Crystal & Space group & Method & Lattice constant a [Å] & Lattice constant c [Å] \\
\hline
CoAg$_3$Al$_6$ & P3m1, trigonal & DFT-PBE & 4.304 & 10.48 \\